Calculations on a substitutional sulfur impurity at the oxygen site (S_{O}) (6-fold site) in Cs2CaCd2O4 in C2/m, No. 12 (1 in 12) with HSE06 yield a lattice constant a of 14.22 Å, a lattice constant b of 3.832 Å, a lattice constant c of 9.714 Å, a mean distance from the doped site to its nearest neighbour of 2.397 Å and a change in volume per atom of 5.585 %.
With HSE06+D3, we obtain for PNF2 in Cmc21, No. 36 a computed band gap of 7.49 eV.
With r2SCAN+SOC, we obtain for a substitutional tin impurity at the germanium site (Sn_{Ge}) in Zr4NiGe in I422, No. 97 (1 in 4) a density of states within about 0.4 eV of the Fermi level of 1.083 states/eV per atom.
With mBEEF, we obtain for Ba2Ti6O13 in C2/m, No. 12 a density of states within about 0.4 eV of the Fermi level of 0.320 states/eV per atom.
Calculations on a neutral missing gallium atom (V_{Ga}) (site 3 of 3) in Y2Pt3ZnGa4 in P-4m2, No. 115 (30-atom cell, from the pure elements) with r2SCAN+SOC (remark: doubtful: it includes the strain energy of another functional's geometry) yield a defect formation energy of 1.74 eV.
Calculations on the Ag4CuZn5 (110) surface in P4/mmm, No. 123 (8.3 Å film) with vdW-DF-C09 (remark: doubtful: it includes the strain energy of another functional's geometry) yield a surface energy of 1.58 J/m².
Calculations on Mg6LaCu2 in P4/mmm, No. 123 with SevenNet-l3i5 (machine-learned potential) yield an elastic constant C44 of 15.78 GPa and a Poisson's ratio (Hill average) of 0.360.
Calculations on ZrTa7C4 in P3m1, No. 156 with r2SCAN+SOC yield a density of states within about 0.4 eV of the Fermi level of 0.354 states/eV per atom.
With HSE06, we obtain for the Sc6GeS5 (010) surface in C2/m, No. 12 (11.0 Å film) a density of states within about 0.2 eV of the Fermi level of 0.372 states/eV per atom.
With OFR2, we obtain for a substitutional cobalt impurity at the zinc site (Co_{Zn}) in ilmenite-type zinc metatitanate (1 in 8) (remark: doubtful: it includes the strain energy of another functional's geometry) a substitution energy of 1.19 eV.
Calculations on a neutral I vacancy in TiClI2 in Cmcm (32-atom cell) with vdW-DF2 (remark: doubtful: the moment doesn't fit the electron count, so bands are partly filled on this k-mesh) yield a net spin moment of the cell of 3.405 μB and a largest spin moment on one atom of 0.675 μB.
With SCAN+rVV10, we obtain for a substitutional indium impurity at the hafnium site (In_{Hf}) in Sr2HfPtO6 in C2/m, No. 12 (1 in 4) a largest spin moment on one atom of 0.125 μB.